monoclinic zirconium dioxide (P2₁/c), Cl(O) defect, charge 0, spin 1/2, on the O site with 3 Zr at a mean 2.09 Å, about C1 symmetry | HSE06 hybrid DFT | total chlorine spin population: 0.01 electrons | total oxygen spin population: 0.28 electrons | total zirconium spin population: 0.71 electrons
Sr-doped layered hexagonal ZnO (25% of cation sites, layers held flat), stress-free, one quasi-random Zn36Sr12O48 cell | r2SCAN meta-GGA (remark: not checked against measurements) | energy relative to the wurtzite-type (B4) structure: 144.4 meV per formula unit
missing oxygen atom in amorphous In-Ga-Zn oxide with In, Ga and Zn in the atomic ratio 3:2:1, mean over sites | HSE06 (relaxed in HSE06) + transition-state theory with r²SCAN prefactors (remark: a learned potential made the glass; not checked against measurements) | log10 k_hop(100 °C) in s⁻¹, minimum-Em vacancy jump, vacancy charge +2: 4.4 | log10 k_hop(250 °C) in s⁻¹, minimum-Em vacancy jump, vacancy charge +2: 6.8 | log10 k_hop(400 °C) in s⁻¹, minimum-Em vacancy jump, vacancy charge +2: 8.2
quartz (silicon dioxide) (P3₂21), Ir(Si) defect, net spin 1 μB at charge -2 and 2 μB at charge -3, in a metastable form at charge -2 | DD-r²SCAN (remark: a lower electronic state was found; the spin is unsure; an unsure charge correction; such values missed their lab check) | emission bandwidth at 0 K for hole capture by a center of charge -3: 0.60 eV
Al7BN8 (Cm), Ru on B's site, an ordered alloy | G0W0@r²SCAN + r²SCAN relaxation energies (remark: less sure for a partly filled d or f shell; the host's gap may be too narrow; not converged with the cell's size; not checked against measurements) | (2+/+) thermodynamic transition level above the valence band edge: 1.11 eV | (+/0) thermodynamic transition level above the valence band edge: 2.63 eV
Si(100)-(2×1) with coadsorbed OH and H (one pair per dimer, all OH along one edge of the dimer row), band of the Si-O stretch of OH bonded to Si (4 modes per cell), 1.2 nm² cell | r²SCAN+rVV10 | harmonic vibrational frequency of the band's lowest mode: 800 cm⁻¹ | ν̃_harm of the band's highest-wavenumber component: 829 cm⁻¹
α-gallium(III) oxide (R3̄c), Y(Ga) defect, with the pure elements as reservoirs | r²SCAN with HSE06 band edges (remark: not checked against measurements) | defect formation enthalpy with the Fermi energy at midgap: -3.11 eV | equilibrium charge state for a mid-gap Fermi level: 0.00 e
HBr* → Br* + H* on Br-precovered Mo(110) (3.6 Br atoms/nm²), 1.12 nm² cell | r²SCAN+rVV10//rev-vdW-DF2 (remark: the same calculation in rev-vdW-DF2 missed its lab check on clean surfaces' barriers; the saddle is mainly another motion than the bond's breaking) | activation energy from the adsorbed reactant: 0.02 eV | Ea,rev (from separately adsorbed products): 2.56 eV
decomposition of adsorbed CH₃NH₂ to adsorbed CH₂NH₂ and adsorbed H on the silicon-terminated (101̄1) face of hexagonal MoSi₂ | harmonic transition-state theory on RPBE//rev-vdW-DF2 (remark: the surface itself rearranges) | log10(k_rev/s⁻¹) at 300 °C, per site at unit coverages: 1.2
orthorhombic lutetium monosilicide (Cmcm), r2SCAN structure, axes c < a < b | HSE06 + Boltzmann transport with a constant mean free path (remark: the same calculation in r2SCAN missed its lab check; so anisotropic that a polycrystal's value can lie far from the mean) | apparent carrier conc. n_Hall at 295 K (from magnitude of avg. RH): 12.9 ×10²² cm⁻³ | Hall mobility per nm of mean free path at 295 K: 0.301 cm²/(V s)
SiF₂I_ad → SiF₂_ad + I_ad on δ-Ni₂Si (100) (Ni-terminated, axes b < a < c) | harmonic transition-state theory on RPBE//rev-vdW-DF2 | log10(k_rev/s⁻¹) at 300 °C, per site at unit coverages: 9.4
dissociative (e,2e) ionization of gas-phase WF₄(NH₂) to NH₂⁺ and neutral WF₄ | r²SCAN-D4//ωB97X-D3(BJ) (remark: not checked against measurements) | 0 K thermochemical limit for the reaction: 14.76 eV
hexagonal Zr₅Sn₃P (P6₃/mcm) | r2SCAN meta-GGA | lattice constant a: 8.599 Å | cell length c: 5.959 Å
ZrO₂ in the tetragonal P42/nmc phase with 6.25% calcium and 6.25% tungsten substitution on the cation sublattice, stress-free, one quasi-random Zr28Ca2W2O64 cell | r²SCAN+rVV10 | density: 6.143 g/cm^3 | effective polar phonon frequency: 217 cm⁻¹
gaseous Rh(C2H4)⁺, triplet, cation of: (ethylene)rhodium | PBE0-D3(BJ)//ωB97X-D3(BJ) (remark: the singlet is spin-contaminated, so the true gap is probably about twice this) | singlet–triplet electronic energy gap (ES − ET): 0.32 eV
gaseous Zr(NMe2)2, name: bis(dimethylamido)zirconium | ωB97M-V//ωB97X-D3(BJ) (remark: a ground state's spin is unsure; spin-contaminated) | lowest-energy spin multiplicity: 1
CH₃C(CH₂)OH adsorbate on Co(0001) | rev-vdW-DF2 (remark: this method missed its lab check) | adsorption energy (negative values indicate binding): -1.16 eV | formation energy taking CH₄(g), H₂O(g) and H₂(g) as reference states: 2.18 eV
amorphous In-Ga-Zn oxide (In:Ga:Zn = 2:1:1), H atom (neighbours Ga at 1.71 Å (which has 3 O), In at 1.96 Å (5 O); nearest O at 2.74 and 2.80 Å) at an O vacancy holding one H (charge +1; as H on metal; the missing O was bonded to 3 In and 1 Ga; nearest metals In at 2.0 Å, Ga at 2.0 Å, In at 2.7 Å, In at 3.3 Å and Ga at 3.6 Å) | r2SCAN meta-GGA (remark: such values missed their lab check, which had only other elements; a learned potential made the glass) | C_Q(²H): 0.051 MHz | EFG tensor asymmetry: 0.43
CoSi2 (Fm-3m), Ti migration by the vacancy mechanism, on Co's site, paired with a vacancy of Co | r2SCAN meta-GGA (remark: not checked against measurements; an upper bound; activation energies built on it missed their lab check) | Em (3D): 2.57 eV | maximum saddle-point energy of the dopant-moving jumps, with the lowest dopant–vacancy pair as zero: 1.74 eV
a 2-atom W cluster on θ-TaN(0001), with a full layer of NH in the places of the next N, lowest heaped or upright form | DFT (PBEsol) (remark: an idealized termination) | minimum W-W interatomic distance in the cluster: 2.27 Å | shortest distance to a surface N atom: 1.99 Å | cluster net charge from Bader analysis: 0.89 e | cluster net spin magnetic moment from Hirshfeld analysis: 2.6 Bohr magnetons | adhesion energy relative to the free cluster frozen in its supported geometry (positive = bound): 5.17 eV
triclinic ordered Hf₀.₅Zr₀.₅O₂ (P1̄), Si(Zr) defect, an ordered alloy | r²SCAN with HSE06 band edges (remark: the host's gap may be too narrow; the carriers probably lie mostly on the host's atoms) | (0/−) thermodynamic transition level above the valence band edge: 4.52 eV | (0/−) thermodynamic transition level below the conduction band edge: 0.86 eV
gaseous Zn(C2H5)Cl | PBE0-D3(BJ) | μ: 2.74 D | HOMO level: -7.98 eV | computed HOMO–LUMO energy gap: 7.28 eV | ZPE: 173.3 kJ/mol | entropy S°(T) at T = 298 K: 331 J/(mol K)
amorphous TiO₂ with 4.1×10¹⁴ OH/cm², reaction [C6H6N]* + MoO2Cl2 → Cl* + [C6H6N]MoO2Cl at a full inhibitor layer of aniline (bound by aniline + OH* → C6H6N* + H2O; 2.7 per nm²), less one molecule per cell,, 1.46 nm² cell | optB88-vdW//r²SCAN+rVV10 (remark: not checked against measurements; a higher saddle may lie on the way; an unconfirmed saddle; one patch of a glass that a learned potential made) | apparent barrier (transition state vs. separated reactants): -0.82 eV | ΔE‡ (from the adsorbed state): 0.63 eV
non-crystalline InGaZnO₄, Zn atom (bonded to 4 O at 1.91 to 2.03 Å), defect-free, quenched sample 3 | r²SCAN with semicore states (remark: such values missed their lab check; a learned potential made the glass) | ⁶⁷Zn quadrupolar coupling constant C_Q: 17.9 MHz